{"formula": "tetragonal InAl₃Sb₄", "sg": "I4̄2m", "xc": "r2SCAN", "lowest Γ-point phonon frequency excluding acoustic modes (imaginary reported as negative) [cm^-1]": 60.15, "average high-frequency dielectric constant": 11.10, "n∞ (orientational average)": 3.332}
{"formula": "monoclinic Ca₃Al₂As₄", "sg": "C2/c", "case": "-2.4% equibiaxial strain in (010)", "xc": "r2SCAN", "lowest Γ-point phonon frequency excluding acoustic modes (imaginary reported as negative) [cm^-1]": 84.43}
{"formula": "monoclinic NiP2", "sg": "C2/c", "case": "+3% biaxial strain in the (010) plane, other dimensions held", "xc": "PBEsol", "lowest Γ-point phonon frequency excluding acoustic modes (imaginary reported as negative) [cm^-1]": 101.9}
{"formula": "rhombohedral Al₄P₃Bi", "sg": "R3m", "xc": "PET-MAD-S 1.6 (machine-learned potential)", "lowest Γ-point phonon frequency excluding acoustic modes (imaginary reported as negative) [cm^-1]": 47.87}
{"formula": "rhombohedral HfTiWC₂", "sg": "R3m", "xc": "PBEsol", "lowest Γ-point phonon frequency excluding acoustic modes (imaginary reported as negative) [cm^-1]": 96.39}
{"formula": "hexagonal NaCuS", "sg": "P6₃/mmc", "xc": "HSE06", "lowest Γ-point phonon frequency excluding acoustic modes (imaginary reported as negative) [cm^-1]": 63.04}
{"formula": "rhombohedral Mg₂Ga₃AlO₈", "sg": "R3m", "case": "-2.25% equibiaxial strain in (0001)", "xc": "PBEsol", "lowest Γ-point phonon frequency excluding acoustic modes (imaginary reported as negative) [cm^-1]": 117.7, "Tr(κL)/3 at 300 K [W/m·K]": 20.74, "κL perpendicular to c at 300 K [W/m·K]": 20.90, "κL,c(300 K) [W/m·K]": 20.42, "isotropic average of the lattice thermal conductivity tensor at 300 K in the absence of isotopic disorder [W/m·K]": 20.95}
{"formula": "Ta4CP2N", "sg": "P-3m1", "xc": "PBEsol", "lowest Γ-point phonon frequency excluding acoustic modes (imaginary reported as negative) [cm^-1]": 83.84}
{"formula": "Ti5In", "sg": "P-62m", "case": "+1% biaxial strain in the (0001) plane, other dimensions held", "xc": "PBEsol", "lowest Γ-point phonon frequency excluding acoustic modes (imaginary reported as negative) [cm^-1]": 115.9}
{"formula": "monoclinic Ni₃Sn₄", "sg": "C2/m", "case": "+2.4% [010]/[100] shear strain", "xc": "r2SCAN", "lowest Γ-point phonon frequency excluding acoustic modes (imaginary reported as negative) [cm^-1]": 96.68}
{"formula": "tetragonal HfPtPdAg", "sg": "I4̄m2", "xc": "r2SCAN", "lowest Γ-point phonon frequency excluding acoustic modes (imaginary reported as negative) [cm^-1]": 111.2}
{"formula": "tetragonal CuAgCdSnSe₄", "sg": "I4̄", "xc": "PET-OMat-S (machine-learned potential)", "lowest Γ-point phonon frequency excluding acoustic modes (imaginary reported as negative) [cm^-1]": 34.67}
{"formula": "cubic Mg₄SnSiO₈", "sg": "F4̄3m", "xc": "rigid-ion Morse (force field)", "lowest Γ-point phonon frequency excluding acoustic modes (imaginary reported as negative) [cm^-1]": 150.0}
{"formula": "Pb6HfO8", "sg": "Fm-3m", "xc": "SevenNet-0 (machine-learned potential)", "lowest Γ-point phonon frequency excluding acoustic modes (imaginary reported as negative) [cm^-1]": -206.1}
{"formula": "tetragonal LiHg₂AlSe₄", "sg": "I4̄", "case": "+2% equibiaxial strain in (110)", "xc": "r2SCAN", "lowest Γ-point phonon frequency excluding acoustic modes (imaginary reported as negative) [cm^-1]": 27.27}
{"formula": "hexagonal BaSi₂", "sg": "P6/mmm", "xc": "PBEsol", "lowest Γ-point phonon frequency excluding acoustic modes (imaginary reported as negative) [cm^-1]": -80.82}
{"formula": "LiRuF6", "sg": "P312", "case": "+2.4% biaxial strain in the (0001) plane, other dimensions held", "xc": "SevenNet-l3i5+D3(BJ) (machine-learned potential)", "lowest Γ-point phonon frequency excluding acoustic modes (imaginary reported as negative) [cm^-1]": 106.1}
{"formula": "tetragonal WNi₆Zn", "sg": "P4/mmm", "case": "+1% equibiaxial strain in (001)", "xc": "HSE06", "lowest Γ-point phonon frequency excluding acoustic modes (imaginary reported as negative) [cm^-1]": 127.1}
{"formula": "Zr3FeZn2", "sg": "P4/mmm", "xc": "PBEsol", "lowest Γ-point phonon frequency excluding acoustic modes (imaginary reported as negative) [cm^-1]": 68.10}
{"formula": "orthorhombic NH₄At", "sg": "Imm2", "case": "+2% equibiaxial strain in (001)", "xc": "r2SCAN", "lowest Γ-point phonon frequency excluding acoustic modes (imaginary reported as negative) [cm^-1]": -112.0, "average high-frequency dielectric constant": 3.050, "n∞ (orientational average)": 1.746}
{"formula": "rhombohedral In₅Al₂As₄P₃", "sg": "R3m", "case": "+4.5% [11̄00]/[0001] shear strain", "xc": "HSE06", "lowest Γ-point phonon frequency excluding acoustic modes (imaginary reported as negative) [cm^-1]": 29.09}
{"formula": "LaTi2MgC", "sg": "P4/mmm", "xc": "HSE06", "lowest Γ-point phonon frequency excluding acoustic modes (imaginary reported as negative) [cm^-1]": -66.23}
{"formula": "rhombohedral RbLi₂AsBr₆", "sg": "R3̄", "case": "fixed RbLi₂SbBr₆ cell", "xc": "PBEsol", "lowest Γ-point phonon frequency excluding acoustic modes (imaginary reported as negative) [cm^-1]": 36.09, "average high-frequency dielectric constant": 3.430, "n∞ (orientational average)": 1.852, "optical anisotropy Δn (ne − no)": -0.277}
{"formula": "Ca3AuN", "sg": "Pm-3m", "case": "-2.4% uniaxial strain along [001]", "xc": "PET-MAD-S 1.6 (machine-learned potential)", "lowest Γ-point phonon frequency excluding acoustic modes (imaginary reported as negative) [cm^-1]": 69.05}
{"formula": "trigonal In₃GaPAs₃", "sg": "P3m1", "xc": "PET-OMat-S (machine-learned potential)", "lowest Γ-point phonon frequency excluding acoustic modes (imaginary reported as negative) [cm^-1]": 36.41}
{"formula": "orthorhombic Ca₂ScSe₃", "sg": "Immm", "xc": "HSE06", "lowest Γ-point phonon frequency excluding acoustic modes (imaginary reported as negative) [cm^-1]": 106.8}
{"formula": "cubic Cu₃PS₄", "sg": "P4̄3m", "xc": "PBEsol", "lowest Γ-point phonon frequency excluding acoustic modes (imaginary reported as negative) [cm^-1]": 74.38}
{"formula": "tetragonal VWGe₂Si₂", "sg": "P4mm", "xc": "PBEsol", "lowest Γ-point phonon frequency excluding acoustic modes (imaginary reported as negative) [cm^-1]": 146.5, "ρab (phonon-limited, 300 K) [μΩ·cm]": 13.96, "c-axis resistivity due to electron-phonon scattering at 300 K [μΩ·cm]": 46.80, "electron-phonon interaction constant lambda": 0.178, "electron mean free path at 300 K [nm]": 11.28}
{"formula": "trigonal Cr₂MoRh₉", "sg": "P3̄m1", "xc": "PBEsol", "lowest Γ-point phonon frequency excluding acoustic modes (imaginary reported as negative) [cm^-1]": 116.1}
{"formula": "cubic GaNbO₄", "sg": "F4̄3m", "xc": "MACE-MPA-0 (machine-learned potential)", "lowest Γ-point phonon frequency excluding acoustic modes (imaginary reported as negative) [cm^-1]": -34.67}
{"formula": "rhombohedral Zn₂Ga₂O₅", "sg": "R3m", "xc": "r2SCAN", "lowest Γ-point phonon frequency excluding acoustic modes (imaginary reported as negative) [cm^-1]": 64.28}
{"formula": "tetragonal Ta₃Co", "sg": "P4/mmm", "xc": "PBEsol", "lowest Γ-point phonon frequency excluding acoustic modes (imaginary reported as negative) [cm^-1]": 102.5}